DFT results

Q: What does AMSET without the carriers' screening of phonons (r2SCAN's bands fitted to HSE06's, with spin-orbit coupling) give for BiPdLa in F-43m, #216 (temperature: 300, bands: hse06, carriers: holes, doping: 19)?
A: The mobility of holes at 300 K by AMSET is 971 cm²/(V s), the mobility of holes at 300 K by AMSET along the second-best axis is 971 cm²/(V s), the share of polar phonons in the pure crystal's scattering of holes at 300 K is 95 %, the rate at which polar phonons scatter holes in the pure crystal at 300 K is 7.2 per ps, the mobility with 10¹⁹ holes per cm³ at 300 K by AMSET is 505 cm²/(V s) and the conductivity with 10¹⁹ holes per cm³ at 300 K by AMSET is 810 S/cm.

Task: estimate the an optimally tuned hybrid (PBE-based) result for AlZnCdAgTe4 in I-4, #82.
Answer: tuned share of exact exchange at short range 35.0 % and spread of the Wannier function that it's tuned on 3.49 Å²